DFT results

Compound; System; Method; Remark; Mean Born dynamical charge of germanium in the a direction [e]; ⟨Z*_bb⟩ of Ge [e]; avg. Ge Born effective charge (BEC, cc component) [e]; Mean Born dynamical charge of oxygen in the a direction [e]; ⟨Z*_bb⟩ of O [e]; avg. O Born effective charge (BEC, cc component) [e]
perovskite SrHfO3 with 1 Ge for Hf in 8 formula units; stress-free, space group R-3, pseudocubic axes a ≤ b ≤ c; PBEsol on r2SCAN+rVV10 geometries; "not checked against measurements; functionals give different space groups"; 4.75; 4.75; 4.75; -2.70; -2.70; -2.70